Calculated properties

BiS2 (bismuth disulfide) (C2/m) was studied in rev-vdW-DF2, where its net spin moment equals 0.0 μB/atom.
Within r²SCAN, Ga4SnO8 (C2/m) is found to have a κL along a at 300 K (BTE, r2SCAN) of 8.95 W m-1 K-1, a r2SCAN lattice thermal conductivity κL in the b direction at 300 K from the phonon Boltzmann equation of 20.33 W m-1 K-1, a r2SCAN BTE lattice thermal conductivity along c at 300 K of 12.04 W m-1 K-1, a phonon MFP at 50% of cumulative κL at 300 K from the Boltzmann transport equation with r2SCAN of 56.4 nm, an average lattice thermal conductivity κL at 300 K without isotope scattering (Boltzmann transport equation, r2SCAN) of 13.99 W m-1 K-1 and a 4-phonon to total scattering rate ratio for heat-carrying modes (phonon BTE, r2SCAN, 300 K) of 5.1 %.
Within r²SCAN, Zr3PbN (Cmcm) is found to have an incompressibility of 127 GPa.
Within Boltzmann equation in r2SCAN, with Cd's mass set to 24.3, Cd2SeS (Pna2_1) (temperature: 300, mass of: Cd, mass: 24.3) is found to have a Tr(κph)/3 at T = 300 K from the phonon Boltzmann equation at the r2SCAN level, with one atomic species assigned a different mass of 6.15 W m-1 K-1, a largest principal value of the r2SCAN BTE lattice thermal conductivity tensor at 300 K with the mass of one element artificially altered of 6.85 W m-1 K-1, a smallest principal component of the lattice thermal conductivity tensor at 300 K from the Boltzmann transport equation with r²SCAN and a modified mass for one element of 5.76 W m-1 K-1, a lattice thermal conductivity anisotropy κ_max/κ_min at 300 K with one element's mass changed (BTE, r2SCAN) of 1.19, an isotopically pure average lattice thermal conductivity at 300 K (r2SCAN, BTE, one element's mass changed) of 6.27 W m-1 K-1 and a mean relative phonon linewidth at 300 K (BTE, r2SCAN, one element's mass changed) of 1.75 %.